DFT results

monoclinic K$_{2}$CuP$_{3}$S$_{9}$ (P2$_{1}$/c, no. 14); r2SCAN+rVV10; d$_{NN}$(P–S) 1.96 Å; d$_{NN}$(Cu–S) 2.26 Å; d$_{NN}$(K–S) 3.21 Å
orthorhombic Ba$_{2}$Ag$_{2}$Au (Amm2, no. 38); DFT-r2SCAN; absorptive part of the interband relative permittivity at 0.5 eV 39; absorptive part of the interband relative permittivity at 0.75 eV 28; absorptive part of the interband relative permittivity at 1 eV 36; absorptive part of the interband relative permittivity at 1.25 eV 23; absorptive part of the interband relative permittivity at 1.5 eV 16; absorptive part of the interband relative permittivity at 2 eV 9.1
tetragonal CsRbGeCl$_{4}$ (I4mm, no. 107); r2SCAN+rVV10; density of states effective mass for electrons 1.0 m₀; effective density of states in the conduction band at 300 K 2.6e+19 cm⁻³; energy separation to the next conduction band 0.00 eV; valence-band hole effective mass 0.22 m₀; hole density-of-states effective mass 0.79 m₀; effective valence band density of states (300 K) 1.8e+19 cm⁻³
monoclinic glycine sodium nitrate (Cc, no. 9); DFT-r2SCAN; density of states effective mass for electrons 6.2 m₀; effective density of states in the conduction band at 300 K 3.9e+20 cm⁻³; energy separation to the next conduction band 0.00 eV; valence-band hole effective mass 3.9 m₀; hole density-of-states effective mass 6.6 m₀; effective valence band density of states (300 K) 4.2e+20 cm⁻³
tetragonal BaRu$_{2}$Sb$_{2}$ (I4/mmm, no. 139); r2SCAN+rVV10; Fermi-level density of states g(E$_{F}$) in the presence of SOC 0.33 per eV per atom
tetragonal KPbLaCl$_{6}$ (P4$_{2}$nm, no. 102); r2SCAN+rVV10; per-atom electron population of the occupied La(4f) states 0.2; normalized first moment of the occupied La 4f projected density of states about the VBM -1.08 eV; per-atom electron population of the occupied Cl(3p) states 5.5; normalized first moment of the occupied Cl 3p projected density of states about the VBM -1.36 eV
orthorhombic La$_{4}$Bi$_{2}$PS (Imma, no. 74); r2SCAN+rVV10; CIE 1976 lightness 64; a* -2; yellowness (b*) -5; C* 5
Sc4GaSnO (Cmcm); DFT-r2SCAN; theoretical energy band gap 0.00 eV
rhombohedral Cs$_{2}$Zn$_{3}$NpF$_{12}$ (R-3m, no. 166); DFT-r2SCAN; density of states effective mass for electrons 24 m₀; effective density of states in the conduction band at 300 K 3e+21 cm⁻³; energy of the next same-spin conduction band above the lowest conduction band 0.24 eV; spin splitting between the conduction band edges 0.77 eV; hole density-of-states effective mass 20 m₀; effective valence band density of states (300 K) 2.2e+21 cm⁻³
triclinic C$_{15}$H$_{11}$IO$_{4}$ (P-1, no. 2); r2SCAN+rVV10; mean Bader effective charge Q$_{B}$ of C 0.25 e; mean Bader effective charge Q$_{B}$ of H 0.07 e; mean Bader effective charge Q$_{B}$ of O -1.19 e; mean Bader effective charge Q$_{B}$ of I 0.15 e
cubic YMg$_{2}$Au (F-43m, no. 216); DFT-r2SCAN; small-sphere absorption in water over the 400–700 nm range 16 μm²/μm³; small-sphere absorption in water over the 700–1350 nm range 5.4 μm²/μm³
monoclinic CsLa$_{3}$CBr$_{6}$ (C2/m, no. 12); r2SCAN + SOC; spin-orbit-induced spin splitting in the valence band 0.00 meV; linear spin-splitting coefficient for holes 0.00 eV Å; SOC-induced conduction-band spin splitting 0.00 meV; spin-splitting coefficient α$_{CB}$ 0.00 eV Å
hexagonal Er$_{3}$CuSnS$_{7}$ (P6$_{3}$, no. 173); DFT-r2SCAN; modulus of rigidity 31.7 GPa; Young's modulus of elasticity 82.1 GPa; Poisson coefficient 0.30; crystal density 6.02 g/cm^3; incompressibility K 66.8 GPa; A$_{U}$ 0.16
cubic Fr$_{2}$KYbF$_{6}$ (Fm-3m, no. 225); DFT-r2SCAN; formation energy per atom -3.45 eV/atom
monoclinic RbTlBeCl$_{4}$ (P2$_{1}$/m, no. 11); r2SCAN+rVV10; EFG V$_{zz}$ (Be) 0.047 ×10²¹ V/m²; asymmetry parameter of the electric field gradient at Be 0.53; size of the Be NMR quadrupolar coupling C$_{Q}$ 0.060 MHz; highest nuclear quadrupole resonance frequency of beryllium 0.031 MHz
tetragonal MnFeGa$_{2}$ (P4/mmm, no. 123); DFT-r2SCAN; relative change in magnetic moment per unit volumetric strain, (dM/M)/(dV/V) 0.71; incompressibility K 122 GPa